First-principles data

[PBEsol] cubic Zr3ScN (Pm-3m, No. 221), at 1.5 gigapascals: average DOS within approximately ±0.2 eV of the Fermi level = 0.908 states/eV per atom
[GFN1-xTB (tight binding)] trigonal ordered Sn0.125Ge0.625Si0.25 (P3m1, No. 156): average DOS within approximately ±0.2 eV of the Fermi level = 0.080 states/eV per atom
[revPBE] orthorhombic Ni5Ga3 (Cmmm, No. 65): average DOS within approximately ±0.2 eV of the Fermi level = 0.496 states/eV per atom
[rev-vdW-DF2] orthorhombic NbRhCoAg (Pmmm, No. 47): average DOS within approximately ±0.2 eV of the Fermi level = 0.275 states/eV per atom, mean magnitude of the group velocity on the Fermi surface = 3.665 10⁵ m/s
[WC] orthorhombic Fe4GaAlB4 (Cmmm, No. 65): average DOS within approximately ±0.2 eV of the Fermi level = 0.492 states/eV per atom, DOS spin polarization near E_F = -10.51 %, largest local magnetic moment (spin contribution) = 1.199 μB
[AM05] tetragonal LaGaGe (I4_1md, No. 109): average DOS within approximately ±0.2 eV of the Fermi level = 0.331 states/eV per atom
[PBEsol] rhombohedral LuBi2FeO6 (R-3, No. 148), at 20 gigapascals: average DOS within approximately ±0.2 eV of the Fermi level = 0.421 states/eV per atom, DOS spin polarization near E_F = -99.47 %, largest local magnetic moment (spin contribution) = 0.879 μB
[PBEsol] Hf2TiSe6, two-dimensional structure (remark: doubtful): average DOS within approximately ±0.2 eV of the Fermi level = 0.125 states/eV per atom
[r²SCAN] C15 CaPt2: average DOS within approximately ±0.2 eV of the Fermi level = 0.660 states/eV per atom, modulus of rigidity (Hill average) = 64.60 GPa, VRH Young's modulus = 169.3 GPa, elastic tensor component C11 = 215.1 GPa, elastic tensor component C12 = 115.3 GPa, elastic tensor component C44 = 76.81 GPa
[rVV10] hexagonal TaWS4 (P-6m2, No. 187): average DOS within approximately ±0.2 eV of the Fermi level = 0.409 states/eV per atom, modulus of rigidity (Hill average) = 31.74 GPa, VRH Young's modulus = 80.54 GPa, elastic tensor component C11 = 202.3 GPa, elastic tensor component C12 = 60.23 GPa, elastic tensor component C13 = 11.16 GPa
[PBE] PdPtTe2 (P-3m1), at 4 GPa: average DOS within approximately ±0.2 eV of the Fermi level = 0.501 states/eV per atom
[PBE+D3] Ga4N3P (P3m1): average DOS within approximately ±0.2 eV of the Fermi level = 0.063 states/eV per atom